DFT results

SiTeO$_{4}$ (Cmmm, #65), at p = 15 GPa; r2SCAN+D3(BJ) (remark: doubtful: the gap is so narrow that the bands may be crossed or inverted); theoretical minimum direct band gap 0.828 eV
Sb$_{2}$Se$_{2}$Te (R-3m, #166), +3% biaxial strain parallel to (0001), zero out-of-plane strain; GLLB-SC; theoretical minimum direct band gap 0.635 eV
Ge4SSe2Te (Pm), +2% uniaxial strain along [100], other dimensions held; LDA; theoretical minimum direct band gap 0.711 eV
SrMgS2 (R-3m); GW (G0W0 from PBE); theoretical minimum direct band gap 4.529 eV
B7N6P (I-4m2); GFN1-xTB (tight binding); theoretical minimum direct band gap 3.469 eV
Al$_{4}$SbAs$_{3}$ (P-43m, #215), (001) biaxial strain, ε = +1.5%; r2SCAN; theoretical minimum direct band gap 1.013 eV
Sb2Se3 (Pnma), -4.5% uniaxial strain along [001], other dimensions held; PBE+D3(BJ); theoretical minimum direct band gap 0.704 eV [measured: unstrained Sb2Se3 (Pnma): smallest direct gap 1.22 eV]
KAg2PS4 (I-42m), +2% biaxial strain in the (100) plane; B3LYP; theoretical minimum direct band gap 3.265 eV